Calculated properties

Q: What does DFT (r2SCAN) give for SrGe2O3S2 [P21/c]?
A: The dNN(Ge–O) is 1.77 Å, the dNN(Ge–S) is 2.11 Å and the dNN(Sr–O) is 2.68 Å.

Task: estimate the r²SCAN+U result for CsCdPuCl₆ [Imma].
Answer: dNN(Cd–Cl) 2.51 Å, dNN(Pu–Cl) 2.72 Å and dNN(Cs–Cl) 3.41 Å

Q: What does DFT (r2SCAN) give for La2RhCu3Ge4 [P-4m2]?
A: The dNN(Cu–Ge) is 2.46 Å, the dNN(Rh–Ge) is 2.49 Å and the dNN(La–Cu) is 3.26 Å.

Q: What does DFT (r2SCAN) give for Cu₁₃TiSb₃S₁₆ [P4̄3n]?
A: The dNN(Cu–S) is 2.28 Å, the dNN(Ti–S) is 2.29 Å and the dNN(Sb–S) is 2.43 Å.

Task: estimate the r²SCAN+U+rVV10 result for CeCo₂Cl₈ [C2/c].
Answer: dNN(Co–Cl) 2.41 Å and dNN(Ce–Cl) 2.63 Å

Q: What does r²SCAN+rVV10 give for NaCu₂VSe₄ [P4̄2m]?
A: The dNN(V–Se) is 2.33 Å, the dNN(Cu–Se) is 2.38 Å and the dNN(Na–Se) is 2.86 Å.

Task: estimate the r²SCAN+rVV10 result for RbAuUSeS₂ [Cmcm].
Answer: dNN(Au–S) 2.41 Å, dNN(Au–Se) 2.73 Å, dNN(U–S) 2.75 Å and dNN(Rb–Se) 3.37 Å

Q: What does DFT (r2SCAN) give for La₅GaAl₂ [I4/mcm]?
A: The nearest-neighbour Al–Al distance is 2.91 Å, the nearest-neighbour La–La distance is 3.10 Å and the dNN(La–Ga) is 3.20 Å.

Task: estimate the DFT (r2SCAN) result for FrAuGa [Cmce].
Answer: dNN(Au–Ga) 2.48 Å and dNN(Fr–Au) 3.79 Å

Task: estimate the DFT (r2SCAN) result for YAu₂Al₂ [P4/nmm].
Answer: dNN(Au–Al) 2.46 Å and dNN(Y–Al) 3.29 Å

Q: What does DFT (r2SCAN) give for UAm₆O₁₂ [R3̄]?
A: The dNN(U–O) is 2.16 Å and the dNN(Am–O) is 2.26 Å.

Task: estimate the r²SCAN+rVV10 result for Rb₂HgNbBr₆ [R3̄m].
Answer: dNN(Nb–Br) 2.58 Å, dNN(Rb–Br) 3.56 Å and dNN(Hg–Br) 3.61 Å

Q: What does DFT (r2SCAN) give for Na₃NpF₇ [Cm]?
A: The dNN(Np–F) is 2.18 Å and the dNN(Na–F) is 2.26 Å.

Task: estimate the DFT (r2SCAN) result for LaIrPtGe₂ [P4/nmm].
Answer: dNN(Ir–Ge) 2.51 Å, dNN(Pt–Ge) 2.52 Å and dNN(La–Pt) 3.27 Å

Task: estimate the r²SCAN+rVV10 result for K₂BaCdBiSb [Pmc2₁].
Answer: dNN(Cd–Bi) 3.05 Å, dNN(Cd–Sb) 3.07 Å, dNN(K–Bi) 3.40 Å and dNN(Ba–Bi) 3.50 Å

Q: What does r²SCAN+rVV10 give for C₅H₇ClNO₄PZn [P2₁/c]?
A: The dNN(H–O) is 1.00 Å, the dNN(N–H) is 1.04 Å, the dNN(H–C) is 1.08 Å, the dNN(P–O) is 1.52 Å, the dNN(Zn–O) is 1.91 Å and the dNN(Zn–Cl) is 2.23 Å.

Q: What does DFT (r2SCAN) give for Fr₂SiO₂(OH)₂ [P1̄]?
A: The dNN(H–O) is 0.98 Å, the dNN(Si–O) is 1.59 Å and the dNN(Fr–O) is 3.05 Å.

Task: estimate the DFT (r2SCAN) result for Ba3Ag2Al7 [R-3m].
Answer: dNN(Ag–Al) 2.74 Å, nearest-neighbour Al–Al distance 2.91 Å, dNN(Ba–Ag) 3.43 Å and dNN(Ba–Al) 3.48 Å

Task: estimate the DFT (r2SCAN) result for CsLiRu2O8 [C2/m].
Answer: dNN(Ru–O) 1.71 Å, dNN(Li–O) 2.04 Å and dNN(Cs–O) 3.12 Å

Q: What does r²SCAN+rVV10 give for CsCe₂Te₆ [Amm2]?
A: The nearest-neighbour Te–Te distance is 2.89 Å, the dNN(Ce–Te) is 3.11 Å and the dNN(Cs–Te) is 3.84 Å.

Task: estimate the DFT (r2SCAN) result for SrMgPd4Sb2 [R-3m].
Answer: dNN(Mg–Pd) 2.54 Å, dNN(Pd–Sb) 2.65 Å and dNN(Sr–Pd) 3.31 Å

Q: What does r²SCAN+rVV10 give for RbCoCrTe₃ [P2₁/m]?
A: The nearest-neighbour Co–Co distance is 2.56 Å, the dNN(Co–Te) is 2.59 Å, the dNN(Cr–Te) is 2.74 Å and the dNN(Rb–Te) is 3.60 Å.

Q: What does r²SCAN+rVV10 give for Cs₂AgInAt₆ [Fm3̄m]?
A: The dNN(Ag–At) is 3.02 Å, the dNN(In–At) is 3.03 Å and the dNN(Cs–At) is 4.28 Å.

Task: estimate the r²SCAN+rVV10 result for TlHgAlCl₄ [C2/m].
Answer: dNN(Al–Cl) 2.14 Å, dNN(Tl–Cl) 3.26 Å and dNN(Tl–Hg) 3.31 Å

Q: What does DFT (r2SCAN) give for Y2Ir2In [Immm]?
A: The nearest-neighbour Ir–Ir distance is 2.56 Å, the dNN(Ir–In) is 2.75 Å and the dNN(Y–Ir) is 2.97 Å.

Task: estimate the r²SCAN+rVV10 result for CsK₂LiBr₄ [Cmcm].
Answer: dNN(Li–Br) 2.48 Å, dNN(K–Br) 3.18 Å and dNN(Cs–Br) 3.66 Å

Task: estimate the r²SCAN+rVV10 result for K₈Au₂O₃ [C2/m].
Answer: dNN(K–O) 2.55 Å and dNN(K–Au) 3.26 Å

Task: estimate the r²SCAN+rVV10 result for CoBi₂ [C2/m].
Answer: nearest-neighbour Co–Co distance 2.47 Å and dNN(Co–Bi) 2.72 Å

Q: What does DFT (r2SCAN) give for CsTlSnO₃ [C2/c]?
A: The dNN(Sn–O) is 1.94 Å, the dNN(Tl–O) is 2.77 Å and the dNN(Cs–O) is 2.84 Å.

Task: estimate the r²SCAN+U result for K₂PaV₂O₇ [C2/m].
Answer: dNN(V–O) 1.79 Å, dNN(Pa–O) 2.14 Å and dNN(K–O) 2.90 Å

Q: What does DFT (r2SCAN) give for TaNb15 [Cmmm]?
A: The nearest-neighbour Nb–Nb distance is 2.85 Å and the dNN(Ta–Nb) is 2.86 Å.

Q: What does r²SCAN+rVV10 give for Ca₆As₂N [P2₁/c]?
A: The dNN(Ca–N) is 2.38 Å and the dNN(Ca–As) is 2.93 Å.